First-principles data

LaAuO in P4/nmm was studied in DFT (r2SCAN), where its modulus of rigidity (G) equals 15.3 GPa, its Young's modulus E equals 43.3 GPa, its Poisson's ratio (μ) equals 0.41, its density equals 9.42 g/cm3, its hydrostatic bulk modulus equals 79.5 GPa and its universal anisotropy index A^U equals 12.